Simulation summary

With DFT-HSE06, we obtain for a neutral O-site vacancy (site 1 of 4) in triclinic RbAuS2O8 (P-1, triclinic) (calculated in a cell of 36 atoms) a calculated largest energy gap near the Fermi level of 3.500 eV and a calculated energy gap between occupied and unoccupied states of 3.500 eV.
Calculations on hexagonal HfTiN2 (P6_3/mmc, hexagonal) with mBEEF yield a DOS within ~0.2 eV of EF of 0.066 states/eV per atom.
With DFT-HSE06, we obtain for cubic RhZnSb (F-43m, cubic) a DOS within ~0.4 eV of EF of 0.436 states/eV per atom.
With DFT-PBEsol, we obtain for the monoclinic Mg2La3In4 (010) surface (C2/m, monoclinic) (7.4 Å thick film) a γ_surf of 1.00 J/m2.
With DFT-r2SCAN, we obtain for a Si substitutional on Ga in hexagonal Hf3GaN2 (P6_3/mmc, hexagonal) (doped with 12.5% silicon) a lattice constant a of 3.178 Å, a lattice constant c of 19.24 Å, an average distance from the impurity site to the 12 nearest atoms of 2.997 Å and a relative change in volume per atom of -0.428 %.
Calculations on a neutral Zn vacancy (site 1 of 4) in SrCa3Zn8 (P3m1) (36-atom cell, from the pure elements) with DFT-HSE06 (remark: doubtful: it includes the strain energy of another functional's geometry) yield a formation energy of 1.54 eV.
With PBEsol+DMFT, we obtain for a neutral Na-on-Mn antisite in tetragonal Na2MnSnSe4 (P-4, tetragonal) (calculated in a cell of 32 atoms) a maximum PM-phase persistent d-shell moment of 4.773 μ_B and a largest instantaneous d-shell magnetic moment of 4.797 μ_B.
With DFT-r2SCAN, we obtain for the monoclinic Mn2Fe3Co2 (110) surface (C2/m, monoclinic) (3.8 Å thick film) a DOS within ~0.2 eV of EF of 0.723 states/eV per atom, a spin polarization P close to the Fermi level of -57.47 % and a maximum spin magnetic moment on a single atom of 3.923 μ_B.
With DFT-PBEsol, we obtain for the orthorhombic Sr3Al2Sn2 (100) surface (Immm, orthorhombic) (11.1 Å thick film) a vacuum work function of 3.59 eV.
Calculations on the rhombohedral CoNiCu6 (11-20) surface (R3m, rhombohedral) (3.7 Å thick film) with DFT-r2SCAN yield a calculated band gap Eg of 0.00 eV.
With rev-vdW-DF2, we obtain for an O substitutional on S in rhombohedral tantalum disulfide (R-3m, rhombohedral) (doped with 12.5% oxygen) a DOS within ~0.4 eV of EF of 0.456 states/eV per atom.
With DFT-r2SCAN, we obtain for a neutral Si vacancy (site 7 of 8) in GeSi11 (Fmm2) (36-atom cell) a mean radial shift ⟨Δr⟩ of the defect's first neighbours (negative if inward) of -0.199 Å and a displacement d_max of the most displaced host atom of 0.464 Å.
With vdW-DF2, we obtain for the tetragonal Sr3CaS4 (110) surface (P4/mmm, tetragonal) (14.7 Å thick film) (remark: doubtful: it includes the strain energy of another functional's geometry) a γ_surf of 0.47 J/m2.
Calculations on the (100) surface of TiIn2 (Cmmm) (8.5 Å film) with DFT-PBEsol yield a DOS within ~0.2 eV of EF of 0.910 states/eV per atom.
Calculations on an In substitutional on Mg in tetragonal MgZnGaAl2 (I4mm, tetragonal) (site fraction 1/5) with DFT-PBEsol yield a DOS within ~0.4 eV of EF of 0.235 states/eV per atom.
With DFT-HSE06, we obtain for the (001) surface of Ba8AuIn2 (C2/m) (15.1 Å film) (remark: doubtful: it includes the strain energy of another functional's geometry) a γ_surf of 0.42 J/m2.